formula; symmetry; system; theory; remark; substitution energy [eV]
zirconium trichloride; #193; vanadium replacing Zr, on 1 of 6 sublattice sites; SevenNet-0 (machine-learned potential); doubtful: it includes the strain energy of another functional's geometry; 1.12
Al8Se7S; #8; Si replacing Al (Si_{Al}) (site 8 of 8), on 1 of 16 sublattice sites; LDA; doubtful: it includes the strain energy of another functional's geometry; 1.82
Mg2VBr6; #162; Mn replacing Mg (Mn_{Mg}), on 1 of 6 sublattice sites; PBEsol; -; 2.32
SnPtSSe3; P3m1; Bi substituting for S, 1 in 4; SevenNet-0 (machine-learned potential); doubtful: it includes the strain energy of another functional's geometry; 1.11
GeSi2C2Sn; #156; Ga replacing Ge (Ga_{Ge}), on 1 of 9 sublattice sites; MACE-MPA-0 (machine-learned potential); -; -0.06
lithium orthosilicate; #2; F replacing O (F_{O}) (site 2 of 4), on 1 of 16 sublattice sites; PBE; -; 2.64
altaite (lead telluride); -; Sb replacing Te (Sb_{Te}), on 1 of 16 sublattice sites; MACE-MPA-0 (machine-learned potential); -; 1.27
Y3In2Al2GaN8; #8; Ca replacing Y (Ca_{Y}) (site 3 of 3), on 1 of 6 sublattice sites; r²SCAN+D3(BJ); -; 2.37
monazite-type strontium chromate; -; Ba replacing Sr (Ba_{Sr}), on 1 of 4 sublattice sites; PBE; doubtful: it includes the strain energy of another functional's geometry; -0.03
GeSSe; #5; Si replacing Ge (Si_{Ge}), on 1 of 12 sublattice sites; PBE+D3(BJ); doubtful: it includes the strain energy of another functional's geometry; -0.75
InGaSb2; #156; Ge replacing Sb (Ge_{Sb}) (site 5 of 6), on 1 of 18 sublattice sites; MACE-MPA-0 (machine-learned potential); -; 0.47
rocksalt yttrium monoselenide; -; S replacing Se (S_{Se}), on 1 of 16 sublattice sites; SevenNet-l3i5 (machine-learned potential); -; -0.46
Sb2S3; C2/m; Ge substituting for Sb (3-fold site), 1 in 12; MACE-MPA-0+D3(BJ) (machine-learned potential); -; 0.17
HfSiS; #129; Ti replacing Hf (Ti_{Hf}), biaxial ε∥ = -1% on (001), doping level 1/8; PBEsol; -; 0.53
orthorhombic mercuric oxide; -; Cl replacing O (Cl_{O}), on 1 of 16 sublattice sites; rVV10; doubtful: it includes the strain energy of another functional's geometry; 0.74
GaAlPAs; Pmm2; In substituting for Al, 1 in 8; SCAN; doubtful: it includes the strain energy of another functional's geometry; 0.81
In3AsSb2; #164; Ge replacing As (Ge_{As}), on 1 of 4 sublattice sites; PBEsol; -; 0.54
GaAlB4N6; #8; Sn replacing Al (Sn_{Al}), on 1 of 6 sublattice sites; r2SCAN; -; 8.54
In3GaP4; #38; Al replacing Ga (Al_{Ga}), on 1 of 4 sublattice sites; PBEsol; -; -0.40
Hf2SSe2Te; #156; Br replacing S (Br_{S}), at a (0001) biaxial strain of +1.2% (ordered structure's axes), site fraction 1/4; PET-OMAD-S (machine-learned potential); doubtful: it includes the strain energy of another functional's geometry; 0.32
Al2SeS; -; As substituting for Se in a sheet, 1 in 9; PBEsol; -; 2.16
tungsten sulfoselenide; #156; Ta replacing W (Ta_{W}) (next to 6 S), on 1 of 12 sublattice sites; PBE+D3(BJ); -; -0.96
Sc2GaN3; #164; In replacing Sc (In_{Sc}), on 1 of 8 sublattice sites; PBEsol; -; 4.75
Bi2FeAlO6; R3; Sn substituting for Bi (site 1 of 2), 1 in 8; PBEsol; not the ground state; 0.01